DFT results

Crystal & Space group & Method & Result \\
\hline
monoclinic C3GeSi4Sn4 & Cm & DFT (PBE) & mean distance from Ge to its nearest neighbour 1.997 Å; mean distance from Sn to its nearest neighbour 2.315 Å \\
monoclinic C2GeSi11Sn2 & Cm & DFT (PBEsol) & mean distance from Ge to its nearest neighbour 2.139 Å; mean distance from Sn to its nearest neighbour 2.492 Å \\
monoclinic GeSi2 & Pm & DFT (PBEsol) & mean distance from Ge to its nearest neighbour 2.367 Å \\